Calculated properties

Compound & Space group & Case & Functional & Remark & Surface energy per unit area [J/m²] & lab value \\
\hline
GaAlBAs3 & Imm2 & (100) surface, 11.3 Å film & PET-OMAD-S (machine-learned potential) & - & 0.67 & - \\
(010)-oriented Rb3LaCl6 surface & #12 & 12.0 Å film & r²SCAN+D3(BJ)-ATM+SOC & doubtful: it includes the strain energy of another functional's geometry & 0.20 & - \\
Pb4SnSe2Te3 & Imm2 & (100) surface, 8.9 Å film & DFT-PBEsol & - & 0.29 & - \\
Y2SnTe4 & C2/m & (001) surface, 6.8 Å film & r²SCAN+D3(BJ)-ATM & doubtful: it includes the strain energy of another functional's geometry & 1.05 & - \\
hafnium digermanide (HfGe2) & #180 & (0001) surface plane, 7.0 Å film & r²SCAN+SOC & doubtful: it includes the strain energy of another functional's geometry & 1.66 & - \\
silicon carbide (SiC) & #38 & (010) surface plane, 12.6 Å film & DFT (LDA) & doubtful: it includes the strain energy of another functional's geometry & 2.47 & SiC (phase not stated): mean surface energy 2.8 J/m² (ceramic) \\
CaBiO2I & I4mm & (100) surface, 6.0 Å film & DFT-r2SCAN & - & 0.85 & - \\
(110)-oriented Ir4Ni5 surface & #139 & 22.0 Å film & DFT-r2SCAN & - & 2.74 & - \\
(101)-oriented Hf3Ge2 surface & #127 & 9.7 Å film & optB88-vdW & doubtful: it includes the strain energy of another functional's geometry & 2.23 & - \\
TiTa & P4/nmm & (100) surface, 8.2 Å film & SevenNet-l3i5 (machine-learned potential) & - & 1.77 & - \\
MgBeSn2As4 & I-4 & (100) surface, 5.8 Å film & r²SCAN+D3(BJ) & - & 0.94 & - \\
(010)-oriented SrW2O6 surface & #12 & 8.8 Å film & DFT (LDA) & doubtful: it includes the strain energy of another functional's geometry & 1.29 & - \\